Computed values

Calculations on the (010) surface of Si2N2O (Cmc21) (11.0 Å film) with PBE+D4 yield an E_vac − E_VBM of 6.6 eV. Calculations on a two-dimensional crystal of lead tin oxide (PbSnO2) (#11) (1 layer thick) with HSE06@PBE yield an E_vac − E_VBM of 5.3 eV. With PBE0@PBE, we obtain for a two-dimensional crystal of Zr2Se3S (#8) (2-layer stack) an E_vac − E_VBM of 6.4 eV. Calculations on the (010) surface of sodium cadmium antimonide (NaCdSb) (#62) (11.8 Å thick film) with r²SCAN yield an E_vac − E_VBM of 4.1 eV. With RPBE, we obtain for WZ InAs(10-10) surface (3.8 Å thick film) an E_vac − E_VBM of 5.0 eV. In the lab, InAs (F-43m) shows an ionisation energy of 5.31 eV (photothreshold). With PBEsol, we obtain for BaCO3(100) surface (#12) (10.1 Å thick film) an E_vac − E_VBM of 5.3 eV. Calculations on BiSeI(010) surface (#62) (6.3 Å thick film) with HSE06 yield an E_vac − E_VBM of 6.1 eV. Experiment gives BiSeI (Pnma) an ionisation energy of 6.3 eV (approximate, BiOI contamination on sample surface). Calculations on a two-dimensional crystal of zirconium tin sulfide (ZrSn3S8) (#10) (2-layer stack) with LDA yield an E_vac − E_VBM of 6.7 eV. Calculations on Sc2OSeTe(11-20) surface (#160) (5.5 Å thick film) with PBE yield an E_vac − E_VBM of 5.0 eV. With PBEsol, we obtain for the (11-20) surface of copper indium oxide (CuInO2) (#160) (3.4 Å thick film) an E_vac − E_VBM of 5.2 eV. With PBEsol, we obtain for the (100) surface of MgZn2Te3 (Imm2) (6.5 Å film) an E_vac − E_VBM of 5.4 eV. Calculations on the (11-20) surface of lanthanum yttrium oxide (LaYO3) (#164) (3.8 Å thick film) with LDA yield an E_vac − E_VBM of 4.5 eV. Calculations on Ga3AsP2(100) surface (#36) (11.6 Å thick film) with vdW-DF-cx yield an E_vac − E_VBM of 5.2 eV. Calculations on the (010) surface of monoclinic Li2ZrO3 (C2/c) (9.1 Å film) with BLYP yield an E_vac − E_VBM of 5.1 eV. Calculations on the (100) surface of lithium magnesium zirconium oxide (Li2MgZrO4) (#119) (8.4 Å thick film) with r²SCAN+D3(BJ)-ATM yield an E_vac − E_VBM of 5.5 eV. With RPBE, we obtain for the (100) surface of indium gallium nitride (InGaN2) (#31) (5.0 Å thick film) an E_vac − E_VBM of 5.0 eV. Calculations on the (11-20) surface of tin germanide (Sn3Ge) (#156) (H-capped slab of thickness 6.8 Å) with PBE+D3(BJ) yield an E_vac − E_VBM of 5.0 eV. With SCAN, we obtain for the (100) surface of calcium magnesium hydride (CaMgH4) (#11) (11.5 Å thick film) an E_vac − E_VBM of 6.1 eV. With r²SCAN+SOC, we obtain for the (11-20) surface of InBP2 (R3m) (5.4 Å film) an E_vac − E_VBM of 4.3 eV. With HSE06@PBE, we obtain for a two-dimensional crystal of Sb4SeTe5 an E_vac − E_VBM of 5.1 eV. With PBEsol, we obtain for a film, in (11-20) orientation, of potassium platinum carbide (K2PtC2) (thickness: approx. 10 Å, indexing: ordered cell, substitution: Na for outermost K) an E_vac − E_VBM of 3.3 eV. With LDA, we obtain for a two-dimensional crystal of Sn2SSe (#38) (2-layer stack) (remark: doubtful) an E_vac − E_VBM of 4.4 eV. With PBE, we obtain for a two-dimensional crystal of Sc2Ge2S5 (#164) (1 layer thick) an E_vac − E_VBM of 6.0 eV. With PBEsol, we obtain for PbSnSSe(11-20) surface (#160) (6.3 Å thick film) an E_vac − E_VBM of 4.3 eV. With PBEsol+D3(BJ), we obtain for BCT-ZnO(100) surface (5.5 Å thick film) an E_vac − E_VBM of 5.5 eV. As measured, ZnO (P63mc) has an ionisation energy of 7.47 eV. Calculations on α-cristobalite-like CO2(001) surface (4.2 Å thick film) with LDA yield an E_vac − E_VBM of 9.3 eV. Calculations on the (010) surface of gallium aluminum antimonide (GaAl2Sb3) (#44) (19.6 Å thick film) with r²SCAN yield an E_vac − E_VBM of 4.9 eV. Calculations on a sheet of PbS with PBE yield an E_vac − E_VBM of 4.5 eV. Calculations on Sn3Ge3SeS2Te3(010) surface (#8) (12.4 Å thick film) with PBE yield an E_vac − E_VBM of 4.7 eV. With PBE, we obtain for the (110) surface of Li2SiO3 (Cmc21) (9.2 Å film) an E_vac − E_VBM of 6.9 eV. Calculations on the (100) surface of thallium gallium telluride (TlGaTe2) (#140) (4.2 Å thick film) with LDA yield an E_vac − E_VBM of 5.3 eV. Calculations on a sheet of InTe with r²SCAN+rVV10 yield an E_vac − E_VBM of 5.7 eV.